Computed values

Compound; System; Theory; Result
gas-phase ligand exchange between WH₂Cl₄ and SiH₄ to form WH₃Cl₃ and SiH₃Cl; -; ωB97X-D3(BJ); "reacting W-Cl bond length in reactant 1 2.29 Å; MBO(W–Cl) for the reacting bond in the first reactant 1.09; net charge on the W atom in reactant 1 by Hirshfeld partitioning 0.48 e; bond distance d(Si–H) (reactant 2, reacting bond) 1.48 Å; Mayer bond order of the reacting Si-H bond in the second reactant 0.96; q_Hirshfeld(Si) in reactant 2 0.29 e"
the product complex of the gas-phase ligand exchange WO2Cl2 + SiH(CH3)3 → WH(O)2Cl + SiCl(CH3)3; singlet; ωB97X-D3(BJ); "d(W–Cl) for the bond broken by the reaction 2.83 Å; Mayer bond index of the W-Cl bond that the reaction cleaves 0.26; d(Si–H) for the bond broken by the reaction 3.71 Å; Mayer bond index of the Si-H bond that the reaction cleaves 0.00; W-H internuclear distance for the bond formed in going from reactants to products 1.72 Å; Mayer bond index of the W-H bond that the reaction creates 0.97"
reaction of WBr₃Cl₂ with HCl to form WBr₂Cl₃ and HBr in the gas phase; -; ωB97X-D3(BJ); "new W–Cl bond length in the first product 2.22 Å; W-Cl Mayer BO (bond formed, product 1) 1.24; Hirshfeld charge of W in the first product 0.46 e; length of the newly formed H–Br bond in the second product 1.42 Å; MBO(H–Br) for the new bond in the second product 0.99"